First-principles data

DFT-LDA gives Ge2InO7Y [C2] a conduction-band effective mass of 0.34 m0.
SCAN predicts that BaHg [Pm-3m] has an electronic DOS in a window of about ±0.4 eV centered on the Fermi energy of 0.726 states/eV per atom.
MACE-MPA-0 (machine-learned potential) predicts that MgO6Sn2Zn [R3] has a G_VRH of 63.42 GPa, an aggregate Young's modulus Y (VRH) of 166.2 GPa, a highest Γ-point phonon frequency of the simulation cell of 640.3 cm-1, an alloy formation enthalpy from the R32 parent compounds ZnSnO3 and MgSnO3 of -3.707 meV/atom, a ν_VRH of 0.310 and a polycrystalline P-wave velocity of 6.212 km s⁻¹.
optB88-vdW gives the CNTi2V2(100) surface [C2/m] (6.8 Å thick film) an electronic DOS in a window of about ±0.2 eV centered on the Fermi energy of 0.868 states/eV per atom, a spin polarisation near the Fermi level of 12.62 % and a maximum atom-resolved spin moment of 1.019 μB.
GGA-PBE predicts that rhombohedral K2O3Sn2 (remark: doubtful) has a one-third of the trace of the high-frequency dielectric tensor of 4.939 and an isotropically averaged refractive index n(λ → ∞) of 2.222.
AM05 predicts that the B20 MnSi(001) surface [P213] (6.7 Å thick film) has an electronic DOS in a window of about ±0.2 eV centered on the Fermi energy of 0.619 states/eV per atom, a spin polarisation near the Fermi level of -35.94 % and a maximum atom-resolved spin moment of 2.834 μB.
r²SCAN predicts that Al on a lattice site (Al_Ge) in BC8 Ge (substitution level 1/32) has a length of lattice vector a of 6.960 Å, a doped-site bond distance d_avg, averaged over the 4 nearest neighbours of 2.493 Å and a volume change per atom of -0.218 %.
PET-OMat-S (machine-learned potential) gives the Ag3In(10-10) surface [P-3m1] (7.8 Å thick film) a γ_surf of 0.44 J m⁻².
rev-vdW-DF2 predicts that SnBiSbTe4 [R3m] (remark: doubtful: the gap is so narrow that the bands may be inverted) has a conduction-band effective mass of 0.11 m0.
rVV10 predicts that a sheet of 1T-HfSe2 [P-3m1] (N = 3 layers) has an ionization potential (IP) of 5.67 eV.
HSE predicts that O8Si3Ti [P3m1] has a theoretical band gap Eg of 5.96 eV.
GGA-PBEsol predicts that As5Ga3In2 [C2] has a ΔEf of -0.26 eV atom⁻¹.
GGA-PBEsol predicts that Al4SbAs3 [P-43m] has a hardness (Vickers, empirical estimate) of 5.444 GPa, a polycrystalline P-wave velocity of 5.450 km s⁻¹, a transverse acoustic velocity vT in polycrystalline form of 3.056 km s⁻¹ and a Debye temperature (elastic) of 348.9 K.
r2SCAN+rVV10 gives an Al substitutional on Sn (Al_Sn) (site 3 of 3) in CuO4Sn3 [P4mm] (x_Al = 8.33%) a length of lattice vector a of 3.821 Å, a lattice constant c of 8.957 Å, a doped-site bond distance d_avg, averaged over the 4 nearest neighbours of 1.831 Å and a volume change per atom of 0.537 %.
MACE-MPA-0 (machine-learned potential) predicts that O7Sc2SiTi [Cm] has a volume per atom of 12.7 Å³ per atom.
GGA-PBEsol gives AlAs2Ga2N [I-4m2] a volume per atom of 18.4 Å³ per atom.
revPBE+D3(BJ) predicts that B substituting for Zn in ilmenite-type ZnGeO3 [R-3] (1 in 8) (remark: doubtful: it includes the strain energy of another functional's geometry) has an energy of substitution of 0.99 eV.
GGA-PBE predicts that the Sn(100) surface [Imma] (8.6 Å thick film) has a γ_surf of 0.38 J m⁻². In experiments on Sn (I41/amd), the mean surface energy is 0.69 J/m².
PBEsol+D3(BJ) predicts that the neutral Ga vacancy (V_Ga) (site 1 of 4) in Ga4InSb5 [Cm] (30-atom supercell) (remark: doubtful: the moment doesn't fit the electron count, so bands are partly filled on this k-mesh) has a net spin magnetisation per cell of 0.722 μB and a maximum atom-resolved spin moment of 0.064 μB.
GGA-PBE predicts that a Sn substitutional on Ga (Sn_Ga) (next to 3 As and 1 Sb) in As3Ga2In2Sb [R3m] (x_Sn = 12.5%) has an electronic DOS in a window of about ±0.4 eV centered on the Fermi energy of 0.097 states/eV per atom.
r²SCAN gives the CMoNTa(11-20) surface [P-6m2] (10.8 Å thick film) a work function Φ of 3.29 eV.
GGA-PBE predicts that the MnSe(10-10) surface [P63/mmc] (9.8 Å thick film) (remark: not the ground state) has a total magnetic moment per atom of 2.07 Bohr magnetons per atom.
GGA-PBE gives a Sn substitutional on Ga (Sn_Ga) in GaInTe2 [R-3m] (substitution level 1/7) an electronic DOS in a window of about ±0.4 eV centered on the Fermi energy of 0.422 states/eV per atom.
GGA-PBEsol gives the (001) surface of monoclinic ZrO2 [P21/c] (7.8 Å film) an ionization potential (IP) of 7.17 eV.